DFT results

crystal	symmetry	case	functional	electron affinity (EA) [eV]
Be3CdS3Se	R3m	(11-20) surface, 5.4 Å film	PBEsol	4.15